Calculated properties

Crystal, Symmetry, Case, Functional, Result
orthorhombic Ca3Cu3Ga8, Immm, -, isotropic Eliashberg theory in r2SCAN, r2SCAN superconducting transition temperature from isotropic Eliashberg theory including any spin-orbit correction 0.0 K
Sc2ZnS, R-3m, spin-orbit: if heavy, isotropic Eliashberg theory in r2SCAN, r2SCAN superconducting transition temperature from isotropic Eliashberg theory including any spin-orbit correction 0.4 K
orthorhombic Mo5B6, Cmmm, -, isotropic Eliashberg theory in r2SCAN, r2SCAN superconducting transition temperature from isotropic Eliashberg theory including any spin-orbit correction 8.4 K
orthorhombic Sc4NiGe8, Pmm2, -, isotropic Eliashberg theory in r2SCAN, r2SCAN superconducting transition temperature from isotropic Eliashberg theory including any spin-orbit correction 0.2 K
tetragonal NdAg2Si2, I4/mmm, -, isotropic Eliashberg theory in r2SCAN, r2SCAN superconducting transition temperature from isotropic Eliashberg theory including any spin-orbit correction 0.0 K
rhombohedral TmZrN2, R-3m, -, isotropic Eliashberg theory in r2SCAN, r2SCAN superconducting transition temperature from isotropic Eliashberg theory including any spin-orbit correction 2.5 K
orthorhombic ZrRh, Cmcm, -, isotropic Eliashberg theory in r2SCAN, r2SCAN superconducting transition temperature from isotropic Eliashberg theory including any spin-orbit correction 0.0 K
tetragonal ScHfN2, P4/mmm, spin-orbit: if heavy, "Eliashberg theory (on r2SCAN's linear response, with PBEsol's spin-orbit correction)", "r2SCAN superconducting transition temperature from isotropic Eliashberg theory including any spin-orbit correction 0.8 K; anisotropic Eliashberg T_c (r2SCAN, with any spin-orbit correction) 1.5 K; λ 0.41; ω_log 36.7 meV; Sommerfeld coefficient γ (r2SCAN, SOC-corrected where applicable) 2.72 mJ/(mol K²); defect-free London length λ_L calculated with r2SCAN, including the spin-orbit correction if any 34 nm"
orthorhombic Sc2AsSe, Imma, spin-orbit: if heavy, isotropic Eliashberg theory in r2SCAN, r2SCAN superconducting transition temperature from isotropic Eliashberg theory including any spin-orbit correction 0.0 K
triclinic Ca4RhIn, P-1, spin-orbit: if heavy, isotropic Eliashberg theory in r2SCAN, r2SCAN superconducting transition temperature from isotropic Eliashberg theory including any spin-orbit correction 0.0 K
orthorhombic Y3Zn4Si4, Immm, -, isotropic Eliashberg theory in r2SCAN, r2SCAN superconducting transition temperature from isotropic Eliashberg theory including any spin-orbit correction 0.0 K
Ti3SnN, Cmcm, spin-orbit: if heavy, "Eliashberg theory (on r2SCAN's linear response, with PBEsol's spin-orbit correction)", "r2SCAN superconducting transition temperature from isotropic Eliashberg theory including any spin-orbit correction 0.2 K; anisotropic Eliashberg T_c (r2SCAN, with any spin-orbit correction) 0.3 K; λ 0.38; ω_log 21.9 meV; Sommerfeld coefficient γ (r2SCAN, SOC-corrected where applicable) 10.52 mJ/(mol K²); defect-free London length λ_L calculated with r2SCAN, including the spin-orbit correction if any 80 nm"
orthorhombic Y3GaSe2, Immm, -, isotropic Eliashberg theory in r2SCAN, r2SCAN superconducting transition temperature from isotropic Eliashberg theory including any spin-orbit correction 0.0 K
Sc2SbS, R-3m, spin-orbit: if heavy, "Eliashberg theory (on r2SCAN's linear response, with PBEsol's spin-orbit correction)", "r2SCAN superconducting transition temperature from isotropic Eliashberg theory including any spin-orbit correction 0.8 K; anisotropic Eliashberg T_c (r2SCAN, with any spin-orbit correction) 0.9 K; λ 0.45; ω_log 19.4 meV; Sommerfeld coefficient γ (r2SCAN, SOC-corrected where applicable) 6.51 mJ/(mol K²); defect-free London length λ_L calculated with r2SCAN, including the spin-orbit correction if any 62 nm"
orthorhombic NbCuSi, Pnma, spin-orbit: if heavy, isotropic Eliashberg theory in r2SCAN, r2SCAN superconducting transition temperature from isotropic Eliashberg theory including any spin-orbit correction 0.0 K
monoclinic MoPd7, C2/m, spin-orbit: if heavy, isotropic Eliashberg theory in r2SCAN, r2SCAN superconducting transition temperature from isotropic Eliashberg theory including any spin-orbit correction 0.0 K
La4Pt3Ag, Pmm2, spin-orbit: if heavy, "Eliashberg theory (on r2SCAN's linear response, with PBEsol's spin-orbit correction)", "r2SCAN superconducting transition temperature from isotropic Eliashberg theory including any spin-orbit correction 0.5 K; anisotropic Eliashberg T_c (r2SCAN, with any spin-orbit correction) 0.6 K; λ 0.495; ω_log 7.9 meV; Sommerfeld coefficient γ (r2SCAN, SOC-corrected where applicable) 21.13 mJ/(mol K²); defect-free London length λ_L calculated with r2SCAN, including the spin-orbit correction if any 56 nm"
TmPdAl, Pnma, -, isotropic Eliashberg theory in r2SCAN, r2SCAN superconducting transition temperature from isotropic Eliashberg theory including any spin-orbit correction 0.0 K
orthorhombic Sc4ZnS2, Cmcm, -, isotropic Eliashberg theory in r2SCAN, r2SCAN superconducting transition temperature from isotropic Eliashberg theory including any spin-orbit correction 1.2 K
cubic Sc3ZrN3, I-43m, -, isotropic Eliashberg theory in r2SCAN, r2SCAN superconducting transition temperature from isotropic Eliashberg theory including any spin-orbit correction 0.0 K
TiGeSi, Cmcm, spin-orbit: if heavy, isotropic Eliashberg theory in r2SCAN, r2SCAN superconducting transition temperature from isotropic Eliashberg theory including any spin-orbit correction 0.0 K
AlB2-type TiB2, -, -, isotropic Eliashberg theory in r2SCAN, r2SCAN superconducting transition temperature from isotropic Eliashberg theory including any spin-orbit correction 0.0 K
SrLaGa3, Cmcm, -, isotropic Eliashberg theory in r2SCAN, r2SCAN superconducting transition temperature from isotropic Eliashberg theory including any spin-orbit correction 1.0 K
orthorhombic Sr3Ag6Sn5, Immm, spin-orbit: if heavy, "Eliashberg theory (on r2SCAN's linear response, with PBEsol's spin-orbit correction)", "r2SCAN superconducting transition temperature from isotropic Eliashberg theory including any spin-orbit correction 1.0 K; anisotropic Eliashberg T_c (r2SCAN, with any spin-orbit correction) 1.1 K; r2SCAN e-ph coupling parameter λ (incl. SOC correction, if any) 0.56; logarithmic average phonon frequency ω_log in r2SCAN, including any spin-orbit correction 8.1 meV; Sommerfeld coefficient γ (r2SCAN, SOC-corrected where applicable) 22.37 mJ/(mol K²); defect-free London length λ_L calculated with r2SCAN, including the spin-orbit correction if any 67 nm"
orthorhombic Ti2VC3, Immm, -, isotropic Eliashberg theory in r2SCAN, r2SCAN superconducting transition temperature from isotropic Eliashberg theory including any spin-orbit correction 3.9 K
MoAlB MAB phase, Cmcm, -, isotropic Eliashberg theory in r2SCAN, r2SCAN superconducting transition temperature from isotropic Eliashberg theory including any spin-orbit correction 0.0 K
tetragonal Pd5ZnS, P4/mmm, -, isotropic Eliashberg theory in r2SCAN, r2SCAN superconducting transition temperature from isotropic Eliashberg theory including any spin-orbit correction 0.0 K
tetragonal Sc4TiN4, I4/m, -, isotropic Eliashberg theory in r2SCAN, r2SCAN superconducting transition temperature from isotropic Eliashberg theory including any spin-orbit correction 0.0 K
orthorhombic NaAgAs, Imm2, -, isotropic Eliashberg theory in r2SCAN, r2SCAN superconducting transition temperature from isotropic Eliashberg theory including any spin-orbit correction 0.0 K
Sc3RuSi3, C2/m, spin-orbit: if heavy, isotropic Eliashberg theory in r2SCAN, r2SCAN superconducting transition temperature from isotropic Eliashberg theory including any spin-orbit correction 0.0 K
HoPdZn, P-62m, -, isotropic Eliashberg theory in r2SCAN, r2SCAN superconducting transition temperature from isotropic Eliashberg theory including any spin-orbit correction 2.2 K
NiRu3Al4, Im-3m, spin-orbit: if heavy, isotropic Eliashberg theory in r2SCAN, r2SCAN superconducting transition temperature from isotropic Eliashberg theory including any spin-orbit correction 0.0 K